Within r2SCAN (Freysoldt), vacant four-coordinate lattice site next to Ti in HfO2 at a chemical potential offset Δμ(O) = −2 eV is found to have a depth of the first electron of 2.04 eV, a relaxation energy of the first electron of 1.07 eV, an optical depth of the first electron of 3.11 eV and a correlation energy U of 0.343 eV.